First-principles data

A Zn atom (bonded to 4 O at 1.90 to 2.15 Å) in non-crystalline In-Zn oxide of metal composition In:Zn = 1:2 (quenched, defect-free, sample ID 4) was studied in r2SCAN with semicore states (remark: such values missed their lab check; a learned potential made the glass), where its C_Q(⁶⁷Zn) equals 28.4 MHz.

Within LAK on r2SCAN geometries, a Zn atom (bonded to 5 O at 1.98 to 2.18 Å) in amorphous Ga-Zn oxide (Ga:Zn = 1:1) (defect-free, quenched sample 6) (remark: such values missed their lab check; a learned potential made the glass; the sign means little, as η is near 1) is found to have a C_Q(⁶⁷Zn) of -20.2 MHz.

Within r2SCAN, a Zn atom (bonded to 4 O; 2.51 Å from the defect) at an O vacancy (charge +2; the missing O was bonded to 1 Ga and 3 Zn; nearest metals Zn at 2.2 Å, Ga at 2.3 Å, Zn at 2.5 Å, Zn at 2.6 Å and Ga at 3.1 Å) in non-crystalline In–Ga–Zn oxide with [In]:[Ga]:[Zn] = 1:3:6 (remark: such values missed their lab check; a learned potential made the glass; includes a lasting rearrangement of the glass; the sign means little, as η is near 1) is found to have a C_Q(⁶⁷Zn) of -23.4 MHz and a quadrupole asymmetry parameter η of 0.95.

Within r2SCAN, a Zn atom (bonded to 4 O; 3.71 Å from the defect) at an O vacancy with one H 3.5 Å away (charge -1; as H on metal; the missing O was bonded to 1 In and 3 Zn; the metals nearest to the vacant site are In at 1.6 Å, Zn at 1.9 Å, Zn at 2.6 Å, Zn at 2.6 Å and Zn at 3.0 Å) in non-crystalline In-Zn oxide of metal composition In:Zn = 1:5 (remark: such values missed their lab check; a learned potential made the glass; metals trap two of the electrons, and in HSE06 such forms are almost never as stable as charge +1; includes a lasting rearrangement of the glass) is found to have a C_Q(⁶⁷Zn) of -23.5 MHz and a quadrupole asymmetry parameter η of 0.81.

Within r2SCAN with semicore states, a Zn atom (bonded to 4 O at 1.94 to 2.08 Å) in non-crystalline Ga-Zn oxide of metal composition Ga:Zn = 1:5 (quenched, defect-free, sample ID 4) (remark: such values missed their lab check; a learned potential made the glass) is found to have a C_Q(⁶⁷Zn) of 22.6 MHz.

A Zn atom (bonded to 3 O; 1.88 Å from the defect) at an O vacancy (charge +2; the missing O was bonded to 4 Zn; nearest metals Zn at 1.5 Å, Zn at 1.9 Å, Zn at 2.8 Å, Zn at 2.9 Å and Zn at 3.0 Å) in non-crystalline In-Zn oxide of metal composition In:Zn = 1:3 was studied in LAK on r2SCAN geometries (remark: such values missed their lab check; a learned potential made the glass; includes a lasting rearrangement of the glass), where its C_Q(⁶⁷Zn) equals 47.2 MHz.

Within r2SCAN with semicore states, a Zn atom (bonded to 4 O at 1.90 to 2.03 Å) in non-crystalline In–Ga–Zn oxide with [In]:[Ga]:[Zn] = 2:1:3 (quenched, defect-free, sample ID 3) (remark: such values missed their lab check; a learned potential made the glass) is found to have a C_Q(⁶⁷Zn) of 26.9 MHz.

A Zn atom (bonded to 4 O; 2.37 Å from the defect) at an O vacancy (charge 0; the missing O was bonded to 1 Ga and 3 Zn; nearest metals Ga at 1.4 Å, Zn at 2.0 Å, Zn at 2.4 Å, Zn at 2.5 Å and Ga at 3.4 Å) in amorphous Ga-Zn oxide (Ga:Zn = 1:2) was studied in r2SCAN (remark: such values missed their lab check; a learned potential made the glass; includes a lasting rearrangement of the glass), where its C_Q(⁶⁷Zn) equals 24.0 MHz and its quadrupole asymmetry parameter η equals 0.58.